DFT results

non-crystalline HfO2 layer over a non-crystalline InGa3Zn2O8 underlayer, Hf atom (bonded to 6 O at 2.04 to 2.21 Å; 4.6 Å from the defect's centre; 0.1 Å into the amorphous InGa3Zn2O8 from the interface) at an O vacancy with added N (charge +5; 0.3 Å into the amorphous InGa3Zn2O8 from the interface) in a stack / HSE06 ΔSCF (remark: atoms' shifts narrowly missed their lab check; one small model of the interface; includes a wider rearrangement of the stack; atoms move off their sites; the frozen core made Hf's shifts 21% too large in test molecules; includes this model's interface dipole) / ΔBE(Hf 4f) vs. the interior mean of defect-free amorphous HfO2 0.69 eV
α-alumina, Hf_Al–V_Al complex, charge -2, atom: Hf with 6 O at 1.89 to 2.24 Å, part of the defect / PBEsol ΔSCF on r2SCAN geometries (remark: such values missed their lab check, which had only other elements; the frozen core may make Hf's shifts 10 to 20% too large) / ΔEB(Hf 4f) relative to Hf_Al (q = +1) -1.15 eV
a-HfO2 on monolayer WSe2, Hf atom (bonded to 1 H at 1.89 Å and 5 O at 2.04 to 2.12 Å; bonded to the added H; 5.4 Å into the amorphous HfO2 from the interface) at interstitial H (charge -1; 6.6 Å into the amorphous HfO2 from the interface) in a stack / HSE06 ΔSCF on HSE06+D3(BJ) geometries (remark: atoms' shifts narrowly missed their lab check; one small model of the interface; includes a wider rearrangement of the stack; the frozen core made Hf's shifts 21% too large in test molecules) / ΔBE(Hf 4f) vs. the interior mean of defect-free amorphous HfO2 -0.36 eV